Simulation summary

1. orthorhombic ordered Ta<sub>0.5</sub>Nb<sub>0.5</sub>Au in Cmm2: MS-B86bl (remark: doubtful: it includes the strain energy of another functional's geometry) formation energy -0.15 eV per atom
2. Li4SnO4 in Cmcm: mBEEF electron effective mass 0.58 electron masses
3. rhombohedral Fe<sub>8</sub>Al<sub>3</sub> in R-3m: PBEsol (remark: without LO-TO splitting) highest zone-center phonon 400 cm⁻¹
4. Sn5S6Se4 in C2/m, sheet, 1 layer: PET-OMat-S+D3(BJ) (machine-learned potential) formation energy -0.39 eV per atom
5. tetragonal BiOBr in P4/nmm, nanosheet, 1 layer: r2SCAN+D3(BJ) electron affinity 4.69 eV
6. orthorhombic K<sub>5</sub>H<sub>4</sub>F in Immm, (100) surface, 3.9 Å film: PBEsol electron affinity 0.87 eV
7. Ti3Ta4NbC4 in P3m1: HSE06 density of states within about 0.4 eV of the Fermi level 0.448 states/eV per atom
8. trigonal Ta<sub>3</sub>W<sub>2</sub>Mo<sub>2</sub>P<sub>7</sub> in P3m1, neutral boron interstitial, 42-atom cell, from the pure elements: PBEsol formation energy 1.67 eV
9. orthorhombic PuBr<sub>3</sub> in Cmcm: HSEsol largest spin moment on one atom 4.812 μB
10. tetragonal BaAg<sub>2</sub>Zn<sub>2</sub> in I4/mmm, (100) surface, 4.7 Å film: r2SCAN (remark: doubtful) density of states within about 0.2 eV of the Fermi level 0.477 states/eV per atom
11. hexagonal KCuTe in P6<sub>3</sub>/mmc, neutral missing copper atom, 24-atom cell: HSE06 calculated gap between filled and empty levels 0.000 eV
12. tetragonal Ba<sub>3</sub>Mg<sub>4</sub>Zn<sub>4</sub> in I-42m: rev-vdW-DF2 density of states within about 0.4 eV of the Fermi level 0.808 states/eV per atom
13. orthorhombic Sc<sub>4</sub>BiS<sub>3</sub> in Pmmm: PET-OMat-S (machine-learned potential) formation energy -1.46 eV per atom
14. orthorhombic Ti<sub>3</sub>Nb<sub>3</sub>Rh<sub>4</sub>Cu<sub>4</sub>Al<sub>2</sub> in Fmm2: PET-OMAD-S (machine-learned potential) transverse speed of sound in a polycrystal 2.414 km/s, elastic Debye temperature 332.1 K
15. Al2AsSb in Amm2, (110) surface, 7.7 Å film: r2SCAN (remark: doubtful: it includes the strain energy of another functional's geometry) surface energy 0.14 J/m²
16. orthorhombic Ag<sub>2</sub>CdSiSe<sub>2</sub>Te<sub>2</sub> in Fmm2, (110) surface, 12.1 Å film: HSE06 (remark: doubtful: the cells may differ in a second way, such as a distortion that only some of them made, so their differences needn't come from the stated change) surface energy 0.41 J/m²
17. monoclinic Na<sub>2</sub>H<sub>2</sub>Cl<sub>3</sub>F in Pm: PBEsol electron effective mass 0.46 electron masses
18. TaNbC in P3m1, V substituting for Nb, 25% V: LAK density of states within about 0.4 eV of the Fermi level 0.315 states/eV per atom
19. orthorhombic Au<sub>2</sub>Cu<sub>3</sub>Zn<sub>3</sub> in Pmmm: PBEsol density of states within about 0.4 eV of the Fermi level 0.278 states/eV per atom
20. orthorhombic VCl<sub>2</sub>I in Amm2, neutral iodine interstitial, 32-atom cell: HISS net spin moment of the cell 15 μB, largest spin moment on one atom 1.875 μB
21. Ru2IrCo3 in Amm2, In substituting for Ru (site 1 of 2), 1 in 12: r2SCAN lattice constant a 4.183 Å, lattice constant b 2.670 Å, lattice constant c 13.43 Å, mean distance from the doped site to its 12 nearest neighbours 2.664 Å, change in volume per atom 1.258 %
22. trigonal SrRu<sub>2</sub>O<sub>6</sub> in P-31m, indium atom occupying a ruthenium lattice site, 16.7% In: r2SCAN (remark: doubtful: the moment doesn't fit the electron count, so bands are partly filled on this k-mesh) net spin moment of the cell 1.136 μB, largest spin moment on one atom 1.467 μB
23. trigonal Ni<sub>3</sub>Ga<sub>2</sub>Al in P-3m1: r2SCAN volume 11.8 Å³ per atom
24. tetragonal Y<sub>2</sub>PoTe in P4/mmm: PBEsol volume 29.3 Å³ per atom